Simulation summary

When gaseous Zr(NEtMe)2 (name: bis(ethylmethylamido)zirconium) is calculated with ωB97M-V//ωB97X-D3(BJ) (remark: not checked against measurements; a ground state's spin is unsure; spin-contaminated), the IE_v is 5.54 eV, the first adiabatic ionization energy (cation relaxes to a rearranged structure) is 5.06 eV, the vertical first electron affinity is 0.20 eV and the EA (adiabatic) is 0.36 eV.
We ran B2GP-PLYP-D3(BJ)//ωB97X-D3(BJ) on gaseous ReS (name: rhenium monosulfide) (remark: not checked against measurements; a ground state's spin is unsure; spin-contaminated) and found that its IE_v is 8.17 eV and its adiabatic ionization energy is 8.10 eV.
When gaseous Mg(OAc) (name: (acetato)magnesium) is calculated with B2GP-PLYP-D3(BJ)//ωB97X-D3(BJ) (remark: not checked against measurements), the IE_v is 6.91 eV, the adiabatic ionization energy is 6.77 eV, the vertical first electron affinity is 0.70 eV, the EA (adiabatic) is 0.85 eV and the VDE (anion) is 1.02 eV.
We ran B2GP-PLYP-D3(BJ)//ωB97X-D3(BJ) on gaseous TaCl4(dmp) (name: tetrachloro(3-dimethylaminopropyl)tantalum) (remark: not checked against measurements) and found that its IE_v is 9.28 eV, its vertical first electron affinity is 1.50 eV, its EA (adiabatic) is 1.80 eV and its VDE (anion) is 2.03 eV.
We ran B2GP-PLYP-D3(BJ)//ωB97X-D3(BJ) on gaseous YMeCl2 (name: dichloro(methyl)yttrium) (remark: not checked against measurements) and found that its IE_v is 9.47 eV, its adiabatic ionization energy is 8.54 eV, its vertical first electron affinity is 1.09 eV, its EA (adiabatic) is 1.24 eV and its VDE (anion) is 1.38 eV.
We ran ωB97M-V//ωB97X-D3(BJ) on gaseous GaMe(NH2) (name: amido(methyl)gallium) (remark: not checked against measurements) and found that its IE_v is 7.46 eV, its adiabatic ionization energy is 6.23 eV, its vertical first electron affinity is 0.72 eV, its EA (adiabatic) is 1.17 eV and its VDE (anion) is 1.46 eV.
We ran ωB97M-V//ωB97X-D3(BJ) on gaseous Ta(NEt2)3 (name: tris(diethylamido)tantalum) (remark: not checked against measurements) and found that its IE_v is 4.91 eV and its adiabatic ionization energy is 4.70 eV.
We ran ωB97M-V//ωB97X-D3(BJ) on gaseous HfEt(NMe2)3 (name: tris(dimethylamido)(ethyl)hafnium) (remark: not checked against measurements) and found that its IE_v is 7.92 eV and its first adiabatic ionization energy (cation relaxes to a rearranged structure) is 7.15 eV.